Ta₅MoIr₆ (Pm, No. 6) / MS1 (remark: doubtful: it includes the strain energy of another functional's geometry) / E_mix (ref. MoIr and TaIr, both Pmma) -8.501 meV per atom